Formula  System  Method  Remark  ZPE correction to E_a (from the adsorbed state) [eV]  Zero-point contribution to the energy of the transition state above the separated reactants [eV]
Si(111), with one H on each top Si atom  etch step (*Si)3SiH + Br2(g) → (*Si)3SiBr + HBr(g) (Br2 replacing H), 1.15 nm² cell  r2SCAN+rVV10  other bonds change too; the saddle covers only part of the step  0.00  0.01